Calculated properties

| formula | symmetry | functional | bulk resistivity times mean free path along the axis where the product is largest [×10⁻¹⁶ Ω m²] |
|---|---|---|---|
| Cs2Tl3Bi | C2/c, #15 | r²SCAN | 526 |
| MgCoRh2N | P4/mmm, #123 | r²SCAN | 30.5 |
| Mg4Cu2Ga3 | C2/m, #12 | r²SCAN | 17.5 |
| LaMgZn2 | P6_3/mmc, #194 | r²SCAN | 42.6 |